Formula & Theory & Remark & ΔG of adsorption at 200 °C and a pressure of 10 Pa, harmonic adsorbate model [eV] & ΔG of adsorption at 300 °C and a pressure of 10 Pa, harmonic adsorbate model [eV] & ΔG of adsorption at 400 °C and a pressure of 10 Pa, harmonic adsorbate model [eV] \\
\hline
CH$_3$I adsorbed on C49 TiSi$_2$(021) with Si termination (a < c < b setting) & r²SCAN+rVV10//rev-vdW-DF2 & the same calculation in rev-vdW-DF2 missed its lab check on binding energies & 0.58 & 0.81 & 1.03 \\